Compound  Symmetry  Theory  log₁₀ N_D (dissolved donors, cm⁻³)
Ba3Lu2O6  I4/mmm, no. 139  py-sc-fermi, on r2SCAN's energies with HSE06's band edges  19.9